Calculated properties

Calculations on orthorhombic B31AsN32 (#44) with a fit to the RPA's screening (on r²SCAN's bands) yield an inverse screening length μ of 1.37 Å⁻¹. With a fit to the RPA's screening (on r²SCAN's bands), we obtain for orthorhombic strontium copper scandium sulfide SrCuScS3 (#63) an inverse screening length μ of 1.31 Å⁻¹. With a fit to the RPA's screening (on r²SCAN's bands), we obtain for SrZrO3 (Pnma) an inverse screening length μ of 1.41 Å⁻¹. With a fit to the RPA's screening (on r²SCAN's bands), we obtain for monoclinic magnesium mercury telluride Mg2HgTe3 (#9) an inverse screening length μ of 1.09 Å⁻¹. Calculations on BiB15Se16 (Cm) with a fit to the RPA's screening (on r²SCAN's bands) yield an inverse screening length μ of 1.27 Å⁻¹. With a fit to the RPA's screening (on r²SCAN's bands), we obtain for rhombohedral ZnGaSbTe (#160) an inverse screening length μ of 1.16 Å⁻¹. With a fit to the RPA's screening (on r²SCAN's bands), we obtain for Sr2CdWO6 (P21/c) an inverse screening length μ of 1.41 Å⁻¹. With a fit to the RPA's screening (on r²SCAN's bands), we obtain for orthorhombic Rb2SiAs2 (#72) an inverse screening length μ of 1.12 Å⁻¹. Calculations on GaAl2N3 (Cm) with a fit to the RPA's screening (on r²SCAN's bands) yield an inverse screening length μ of 1.40 Å⁻¹. Calculations on rhombohedral lithium yttrium sulfide LiYS2 (#166) with a fit to the RPA's screening (on r²SCAN's bands) yield an inverse screening length μ of 1.27 Å⁻¹. With a fit to the RPA's screening (on r²SCAN's bands), we obtain for orthorhombic K3SbS4 an inverse screening length μ of 1.21 Å⁻¹. Calculations on orthorhombic silver zinc gallium selenide AgZnGaSe3 (#20) with a fit to the RPA's screening (on r²SCAN's bands) yield an inverse screening length μ of 1.21 Å⁻¹. With a fit to the RPA's screening (on r²SCAN's bands), we obtain for pyrite-type MgSe2 (Pa-3) an inverse screening length μ of 1.22 Å⁻¹. Calculations on tetragonal mercury zinc selenide HgZnSe2 (#122) with a fit to the RPA's screening (on r²SCAN's bands) yield an inverse screening length μ of 1.18 Å⁻¹. Calculations on chalcopyrite AgGaS2 with a fit to the RPA's screening (on r²SCAN's bands) yield an inverse screening length μ of 1.26 Å⁻¹. With a fit to the RPA's screening (on r²SCAN's bands), we obtain for monoclinic Cd(C4H4N2)(SCN)2 (#12) an inverse screening length μ of 1.28 Å⁻¹. Calculations on rhombohedral CdAl4As4S (#160) with a fit to the RPA's screening (on r²SCAN's bands) yield an inverse screening length μ of 1.18 Å⁻¹. Calculations on monoclinic Zn2Sn2Sb3P (#5) with a fit to the RPA's screening (on r²SCAN's bands) yield an inverse screening length μ of 1.14 Å⁻¹. Calculations on triclinic LiCdBO3 (#2) with a fit to the RPA's screening (on r²SCAN's bands) yield an inverse screening length μ of 1.42 Å⁻¹. Calculations on PbSO3 (Pnma) with a fit to the RPA's screening (on r²SCAN's bands) yield an inverse screening length μ of 1.33 Å⁻¹. With a fit to the RPA's screening (on r²SCAN's bands), we obtain for monoclinic In4(P2S6)3 (#14) an inverse screening length μ of 1.25 Å⁻¹. With a fit to the RPA's screening (on r²SCAN's bands), we obtain for CuAu-ordered InAlAs2 (#115) an inverse screening length μ of 1.17 Å⁻¹. With a fit to the RPA's screening (on r²SCAN's bands), we obtain for monoclinic strontium gallium oxide SrGa2O4 (#14) an inverse screening length μ of 1.35 Å⁻¹. Calculations on tetragonal silver zinc gallium sulfide AgZnGaS3 (#122) with a fit to the RPA's screening (on r²SCAN's bands) yield an inverse screening length μ of 1.28 Å⁻¹. Calculations on wurtzite-derived Zn2SbN3 (Cmc21) with a fit to the RPA's screening (on r²SCAN's bands) yield an inverse screening length μ of 1.36 Å⁻¹. Calculations on Sr2SiSe4 (Ama2) with a fit to the RPA's screening (on r²SCAN's bands) yield an inverse screening length μ of 1.21 Å⁻¹. With a fit to the RPA's screening (on r²SCAN's bands), we obtain for CdZn3Se4 (P-43m) an inverse screening length μ of 1.21 Å⁻¹. Calculations on monoclinic lead titanium oxide Pb3TiO5 (#4) with a fit to the RPA's screening (on r²SCAN's bands) yield an inverse screening length μ of 1.26 Å⁻¹. Calculations on Ba2Si5N8 (Pmn21) with a fit to the RPA's screening (on r²SCAN's bands) yield an inverse screening length μ of 1.40 Å⁻¹. With a fit to the RPA's screening (on r²SCAN's bands), we obtain for monoclinic gallium aluminum nitride Ga3AlN4 (#6) an inverse screening length μ of 1.42 Å⁻¹. With a fit to the RPA's screening (on r²SCAN's bands), we obtain for orthorhombic barium gold tin sulfide BaAu2SnS4 (#20) an inverse screening length μ of 1.25 Å⁻¹. With a fit to the RPA's screening (on r²SCAN's bands), we obtain for La3Ga5HfO14 (P321) an inverse screening length μ of 1.41 Å⁻¹.